HfMoPt4 (space group Pmmm) was studied in hybrid DFT (HSE06), where its atomic volume equals 15.8 Å^3/atom.

Within SevenNet-l3i5 (machine-learned potential), orthorhombic MgLa2 (space group Cmcm) (under biaxial strain of +1% in the (001) plane) is found to have an atomic volume of 33.4 Å^3/atom.